Simulation summary

Compound & Space group & Functional & Energy separation ΔE to the next valence band [eV] \\
\hline
ErH3O3 & P6_3/m & r2SCAN & 0.68 \\